First-principles data

At the r2SCAN meta-GGA level, Br at the Se position (Br_Se) (site 3 of 4) in W₂RuSe₄ [No. 2] (1 in 16) shows a substitutional energy of 0.65 eV.
According to r2SCAN meta-GGA, Pb substituting for Cd in CdHgTe2 [I-42d] (1 in 8) (remark: doubtful) has a substitutional energy of 0.80 eV.